Simulation summary

TiPdNiAu [I-4m2, tetragonal], (100) slab, t_film = 11.5 Å by hybrid DFT (HSE06) -> calculated band gap 0.00 eV
Sc2RuIr [Fm-3m, cubic], (110) slab, t_film = 9.0 Å by DFT (r2SCAN) -> mean distance to the nearest neighbour 2.712 Å, distance between the film's outermost nuclei 6.784 Å, shortest distance between two atoms 2.663 Å
Nb2Au [P4/nmm, tetragonal], (100) slab, t_film = 8.4 Å by HISS+SOC -> calculated band gap 0.00 eV
kesterite-type CZGS, Rh replacing Cu (site 1 of 2), 1 in every 10 substituted by DFT (LDA) (remark: doubtful: it includes the strain energy of another functional's geometry) -> substitution energy 2.00 eV
BaSn3O4 [P-62c] by DFT (LDA) -> calculated widest gap near the Fermi level 1.824 eV, calculated gap between filled and empty levels 1.824 eV
Sm2BiO2 [I4/mmm, tetragonal] by DFT (r2SCAN) -> calculated band gap 0.00 eV
PdNi4 [I4/mmm], (100) surface, 8.9 Å film by hybrid DFT (HSE06) (remark: doubtful) -> work function 4.12 eV
rutile vanadium dioxide, Pb replacing vanadium, 1 in every 8 substituted by hybrid DFT (HSE06) -> net spin moment of the cell 7 μB, largest spin moment on one atom 0.954 μB
LiTiSi2O6 [C2/c, monoclinic], (110) slab, t_film = 12.6 Å by hybrid DFT (HSE06) -> surface energy 0.74 J/m²
LaRuIrB2 [I-4m2], (100) surface, 7.8 Å film by DFT (r2SCAN) -> mean distance to the nearest neighbour 2.225 Å, distance between the film's outermost nuclei 6.169 Å, shortest distance between two atoms 2.034 Å
SrAu2Cu [R-3m, rhombohedral] by SevenNet-l3i5 (machine-learned potential) (remark: without LO-TO splitting) -> top optical phonon 157 cm⁻¹
Hf5N4 [I4/m], (001) surface, 9.1 Å film by HSEsol -> density of states within about 0.2 eV of the Fermi level 0.340 states/eV per atom